Simulation summary

Compound; Space group; Theory; Result
TiCuAl; Cmcm, #63; r²SCAN; "density 5.30 g cm⁻³; decomposition energy (negative if stable) -28 meV/atom; cohesive energy 4.46 eV per atom; density of states at the Fermi level 0.45 per eV per atom"
Sc2BeB2C; Pmm2; r2SCAN+rVV10; "density 3.61 g cm⁻³; cohesive energy 6.14 eV per atom; density of states at the Fermi level 0.328 per eV per atom"
Zr5AuSb3; P63/mcm; r²SCAN; "density 8.72 g cm⁻³; cohesive energy 5.22 eV per atom; density of states at the Fermi level 0.40 per eV per atom"
RuVO4; Cmmm; GGA-PBE; "density 5.85 g cm⁻³; decomposition energy (negative if stable) 67 meV/atom; cohesive energy 5.77 eV per atom; density of states at the Fermi level 0.62 per eV per atom"
Ti₄Al₃C₂; P3m1, #156; r²SCAN; "density 3.84 g cm⁻³; decomposition energy (negative if stable) 155 meV/atom; cohesive energy 5.56 eV per atom; density of states at the Fermi level 0.53 per eV per atom"
KNa₂CrO₄; I4̄2m, #121; r2SCAN+U; "density 2.83 g cm⁻³; decomposition energy (negative if stable) 2 meV/atom"
elpasolite-type (NH₄)₂NaCrF₆; -; r²SCAN; "density 2.46 g cm⁻³; cohesive energy 3.79 eV per atom"
K₂NiBr₄; I4/mmm, #139; r2SCAN+rVV10; "density 3.70 g cm⁻³; cohesive energy 3.21 eV per atom"